{"formula": "an extra O atom in amorphous Ni50Zr50", "case": "in one cell, at the most stable site, with nearby atoms Zr 2.09, Zr 2.13, Zr 2.13, Zr 2.14 Å away, without zero-point energy", "xc": "RPBE on rescaled r2SCAN geometries", "remark": "not checked against measurements; a learned potential made the glass", "lowest site solution energy per atom referenced to gaseous O2 in its triplet state [eV]": -4.47}
{"formula": "additional Cl atom in a-Ta50N32O18", "case": "one cell, deepest site, neighbors: Ta (2.47 Å), Ta (2.55 Å), Ta (2.75 Å), Ta (2.77 Å), ZPE excluded", "xc": "RPBE on rescaled r2SCAN geometries", "remark": "not checked against measurements; a cell of the glass isn't fully settled; a most stable site has a host atom moved to another place, and a lower one may have been missed; a learned potential made the glass", "E_sol (most stable site, per atom, vs. Cl2 gas) [eV]": -0.73}
{"formula": "an extra O atom in amorphous TiB2", "case": "mean over cells, without zero-point energy", "xc": "PBEsol on rescaled r2SCAN geometries", "remark": "not checked against measurements; the glass itself settled at a site, which makes this unsure; a most stable site has a host atom moved to another place, and a lower one may have been missed; a learned potential made the glass", "lowest site solution energy per atom referenced to gaseous O2 in its triplet state [eV]": -3.69}
{"formula": "additional O atom in a-Ni60Nb40", "case": "in one cell, at the most stable site, with nearby atoms Ni 2.03, Nb 2.07, Nb 2.14, Nb 2.15, Nb 2.15 Å away, without zero-point energy", "xc": "DFT (r2SCAN)", "remark": "not checked against measurements; a learned potential made the glass", "lowest site solution energy per atom referenced to gaseous O2 in its triplet state [eV]": -3.35}
{"formula": "additional N atom in a-Ta50N32O18", "case": "single periodic cell, energetically preferred site, surrounded by Ta at 2.12, 2.16, 2.17, 2.23, 2.35 Å, static energies without ZPE", "xc": "PBEsol on rescaled r2SCAN geometries", "remark": "not checked against measurements; a most stable site has a host atom moved to another place, and a lower one may have been missed; a learned potential made the glass", "E_sol (most stable site, per atom, vs. N2 gas) [eV]": -2.11}
{"formula": "an extra S atom in amorphous TiSi", "case": "in one cell, at the most stable site, with nearby atoms Ti 2.36, Ti 2.39, Ti 2.41, Ti 2.43, Ti 2.50 Å away, without zero-point energy", "xc": "PBEsol on rescaled r2SCAN geometries", "remark": "not checked against measurements; a site's energy may be too low, if the glass itself settled; a most stable site has a host atom moved to another place, and a lower one may have been missed; a learned potential made the glass", "lowest site solution energy per atom referenced to gaseous S2 in its triplet state [eV]": -2.61}
{"formula": "an extra S atom in amorphous W2N", "case": "in one cell, at the most stable site, with nearby atoms W 2.31, W 2.37, W 2.46, W 2.47, W 2.53 Å away, without zero-point energy", "xc": "DFT (r2SCAN)", "remark": "not checked against measurements; the glass itself settled at a site, which makes this unsure; a cell of the glass isn't fully settled; a most stable site has a host atom moved to another place, and a lower one may have been missed; a learned potential made the glass", "lowest site solution energy per atom referenced to gaseous S2 in its triplet state [eV]": -1.93}
{"formula": "additional C atom in a-Ti35Si22N43", "case": "one cell, deepest site, neighbors: Si (1.85 Å), Si (1.85 Å), Si (1.86 Å), Si (1.88 Å), ZPE excluded", "xc": "RPBE on rescaled r2SCAN geometries", "remark": "not checked against measurements; a most stable site has a host atom moved to another place, and a lower one may have been missed; a learned potential made the glass", "E_sol per atom at the most stable site, diamond reference [eV]": -0.01}
{"formula": "additional C atom in a-Ta50C25N25", "case": "in one cell, at the most stable site, with nearby atoms C 1.46, Ta 2.14, Ta 2.28, Ta 2.39, Ta 2.46, Ta 2.47, Ta 2.68 Å away, without zero-point energy", "xc": "RPBE on rescaled r2SCAN geometries", "remark": "not checked against measurements; a learned potential made the glass", "E_sol per atom at the most stable site, diamond reference [eV]": -0.37}
{"formula": "additional F atom in a-Ru72B28", "case": "single periodic cell, energetically preferred site, surrounded by Ru at 2.16, 2.23, 2.31, 2.37, 2.58 Å, static energies without ZPE", "xc": "DFT (r2SCAN)", "remark": "not checked against measurements; a most stable site has a host atom moved to another place, and a lower one may have been missed; a learned potential made the glass", "E_sol (most stable site, per atom, vs. F2 gas) [eV]": -0.36}
{"formula": "an extra F atom in amorphous Ti42C17N41", "case": "in one cell, at the most stable site, with nearby atoms Ti 2.06, Ti 2.10, Ti 2.20 Å away, without zero-point energy", "xc": "DFT (r2SCAN)", "remark": "not checked against measurements; a site's energy may be too low, if the glass itself settled; a cell of the glass isn't fully settled; a most stable site has a host atom moved to another place, and a lower one may have been missed; a learned potential made the glass", "E_sol (most stable site, per atom, vs. F2 gas) [eV]": -4.63}
{"formula": "additional H atom in a-Ta50Si20N30", "case": "before zero-point correction, for one supercell, atom in its lowest-energy position 1.88 Å, 1.91 Å and 1.95 Å from three nearby Ta atoms", "xc": "RPBE on rescaled r2SCAN geometries", "remark": "not checked against measurements; a learned potential made the glass", "E_sol (most stable site, per atom, vs. H2 gas) [eV]": -0.08}
{"formula": "additional Cl atom in a-Ta50C25N25", "case": "average over simulation cells, zero-point energy not included", "xc": "RPBE on rescaled r2SCAN geometries", "remark": "not checked against measurements; a site's energy may be too low, if the glass itself settled; a most stable site has a host atom moved to another place, and a lower one may have been missed; the glass itself settled at a site, which makes this unsure; a learned potential made the glass", "E_sol (most stable site, per atom, vs. Cl2 gas) [eV]": -0.20}
{"formula": "an extra N atom in amorphous Mo2C", "case": "mean over cells, without zero-point energy", "xc": "RPBE on rescaled r2SCAN geometries", "remark": "not checked against measurements; a most stable site has a host atom moved to another place, and a lower one may have been missed; a cell of the glass isn't fully settled; a learned potential made the glass", "E_sol (most stable site, per atom, vs. N2 gas) [eV]": -0.67}
{"formula": "an extra He atom in amorphous TaN", "case": "in one cell, at the most stable site, with nearby atoms N 2.38, N 2.52, N 2.53, N 2.58, Ta 2.64, N 2.67, N 2.70, Ta 2.77, Ta 2.87, Ta 3.02, Ta 3.12, Ta 3.12, Ta 3.18, Ta 3.35, Ta 3.36 Å away, without zero-point energy", "xc": "RPBE on rescaled r2SCAN geometries", "remark": "not checked against measurements; a learned potential made the glass", "solution energy at the most stable site per atom, relative to He gas [eV]": 0.82}
{"formula": "additional B atom in a-Ta2N", "case": "in one cell, at the most stable site, with nearby atoms Ta 2.30, Ta 2.33, Ta 2.40, Ta 2.42, Ta 2.43, Ta 2.44, Ta 2.56, Ta 2.62 Å away, without zero-point energy", "xc": "RPBE on rescaled r2SCAN geometries", "remark": "not checked against measurements; a site's energy may be too low, if the glass itself settled; a most stable site has a host atom moved to another place, and a lower one may have been missed; a learned potential made the glass", "minimum solution energy over sites, per atom, relative to α-rhombohedral B [eV]": -1.81}